Simulation summary

harmonic transition-state theory on RPBE//rev-vdW-DF2 predicts that CH3C* -> CH3* + C* at the Si-terminated tetragonal WSi2 (112) surface has a log10 of the forward rate constant in s⁻¹ (200 °C) of -10.1, a log10 of the forward rate constant in s⁻¹ (300 °C) of -5.9 and a log10 of the forward rate constant in s⁻¹ (400 °C) of -3.0.

r²SCAN gives an Al-for-Si substitution complexed with O at an interstitial site in β-trisilicon tetranitride (ground-state structure at each charge state q) (remark: not checked against measurements) a relaxation volume (charge -1, Fermi level at the valence band top) of 6.7 Å³, a relaxation volume (charge -1, Fermi level at the conduction band bottom) of 4.4 Å³, a slope of the formation energy with tensile biaxial strain in the (001) plane (charge -1, Fermi level at the valence band top) of -121 meV/%, a slope of the formation energy with tensile strain under uniaxial stress along [100] (charge -1, Fermi level at the valence band top, minimum over orientations) of -86 meV/% and a slope of the formation energy with tensile strain under uniaxial stress along [100] (charge -1, Fermi level at the valence band top, maximum over orientations) of -8 meV/%.